Computed values

HSE06 ΔSCF on r²SCAN+rVV10 geometries predicts that an O atom (bonded to Mo) of intact adsorbed MoOCl4 on α-cristobalite SiO2 (101) with silanol number α_OH = 4.9 nm⁻² (single silanols) (surface concentration Γ = 0.61 nm⁻²) (remark: its lab check passed, but had no case like this) has a binding energy E_b of the oxygen 1s level with respect to the vacuum level of the surface without adsorbates (calibrated to one measured line) of 538.13 eV and a XPS chemical shift of O 1s from the substrate component of 0.18 eV.
HSE06 ΔSCF on r²SCAN+rVV10 geometries gives a surface O atom (bonded to 2 Hf, and to B of the adsorbate; 1.6 Å below the adsorbate-free surface's top heavy atom) beside intact adsorbed BCl3 on a-HfO2 with OH coverage of 6.7 nm⁻² (surface concentration Γ = 0.84 nm⁻²) (remark: its lab check passed, but had no case like this; one small patch, and a learned potential made the glass; a bond of the surface opens) a binding energy E_b of the oxygen 1s level with respect to the vacuum level of the surface without adsorbates (calibrated to one measured line) of 535.81 eV and a XPS chemical shift of O 1s from the substrate component of 1.46 eV.